Crystal & Symmetry & Case & Functional & Result \\
\hline
LaMoO4 & P21/c & - & r2SCAN+rVV10 & bulk modulus 144 GPa \\
alpha-AlH₄Li & - & - & Boltzmann equation in r2SCAN & mean width of the phonons, as a share of their frequency, in r2SCAN at 300 K 11.3 % \\
Cu2CdGeTe3S & Cm & - & r2SCAN & electron-phonon coupling λ with 0.05 holes per atom in r2SCAN 0.191; logarithmic mean energy of the phonons that couple with 0.05 holes per atom in r2SCAN 9.8 meV; superconducting temperature by anisotropic theory with 0.05 holes per atom in r2SCAN 0.0 K; superconducting temperature with 0.05 holes per atom in r2SCAN 0.0 K \\
O₄SnTi & Cmm2, no. 35 & - & r2SCAN+rVV10 & energy of formation -2.65 eV per atom \\
Ag₂BGaS₄ & I4̄, no. 82 & temperature: 600, bands: hse06, carriers: electrons, doping: 19 & AMSET without the carriers' screening of phonons (r2SCAN's bands fitted to HSE06's, with spin-orbit coupling) & mobility of electrons at 600 K by AMSET 86 cm²/(V s); mobility of electrons at 600 K by AMSET along the second-best axis 82 cm²/(V s); share of polar phonons in the pure crystal's scattering of electrons at 600 K 89 %; rate at which polar phonons scatter electrons in the pure crystal at 600 K 73.5 per ps; mobility with 10¹⁹ electrons per cm³ at 600 K by AMSET 63 cm²/(V s); conductivity with 10¹⁹ electrons per cm³ at 600 K by AMSET 101 S/cm \\
AlMnSi(110) slab & I4mm, no. 107 & NM calculation & r2SCAN & surface energy 2.15 J/m² \\
Cl₁₂Sc₇ & R3, no. 146 & - & r2SCAN with the gap of HSE06, with independent particles & film's extinction coefficient k at 248 nm 0.28; film's refractive index n at 248 nm 1.72 \\
BiITe & P3m1, no. 156 & - & r2SCAN+D4 & volume 39.0 Å³ per atom \\